DFT results

Calculations on a neutral Pt vacancy (site 3 of 3) in Pt3In in C2/m (32-atom cell, Pt-rich) with PET-OMat-S (machine-learned potential) yield an E_f of 0.75 eV.
With MS0, we obtain for a neutral In vacancy in InCoSb in F-43m (24-atom cell) an electronic DOS in a window of about ±0.4 eV centered on the Fermi energy of 0.761 states/eV per atom.
With r2SCAN, we obtain for a neutral native Rb interstitial in AuRb4Br3 in Cmmm, no. 65 (32-atom cell) a largest atomic shift in the host crystal of 0.545 Å.
With r2SCAN, we obtain for a Ti3Ta2C5(010) slab in Immm, no. 71 (4.4 Å film) a surface formation energy of 1.97 J/m^2.
With HISS, we obtain for a Ba3NF3(010) slab in P21/m, no. 11 (6.0 Å film) a computed energy band gap of 1.97 eV.
Calculations on GaAlIn4F12 in C2/m, no. 12 with HSE06 yield a computed energy band gap of 0.30 eV.
With PBEsol+DMFT, we obtain for a neutral Zn vacancy in CoNiZnGe in F-43m (32-atom cell) a largest local d moment surviving at long times in the paramagnet of 0.394 Bohr magnetons and a highest instantaneous on-site magnetic moment of the d electrons of 1.399 Bohr magnetons.
With SOGGA, we obtain for Mn on the Co site in Co2BaF6 in P-31m, no. 162 (1 in 6) (remark: doubtful) a computed largest energy gap near the Fermi level of 1.138 eV.